DFT results

Calculations on K2Cu2HfTe4 [C222] with r2SCAN yield an enthalpy of formation of -0.9 eV atom⁻¹.
Calculations on MgMn3Au2Te12(010) surface [P21] (slab: large) with RPBE yield a DFT (RPBE) adsorption energy for H* of 0.62 eV, a CO adsorption energy using the revised PBE functional of Hammer, Hansen and Nørskov of -0.52 eV and a relative adsorption energy E_ad(H) − E_ad(CO) at the RPBE level of 1.13 eV.